Simulation summary

- NiAs-type PtSn in No. 194, Bi dopant on a Sn site, substituted fraction x = 1/16: r²SCAN a-axis lattice constant 4.156 Å, unit cell dimension c 5.484 Å, mean dopant–neighbour distance over the 6 closest atoms 2.828 Å, atomic volume change ΔΩ/Ω_0 0.841 %
- La₄BiAs₂ in No. 11, Pb dopant on an As site, substituted fraction x = 1/8: r²SCAN a-axis lattice constant 4.467 Å, b-axis lattice constant 14.68 Å, unit cell dimension c 7.568 Å, mean dopant–neighbour distance over the 6 closest atoms 3.190 Å, atomic volume change ΔΩ/Ω_0 1.859 %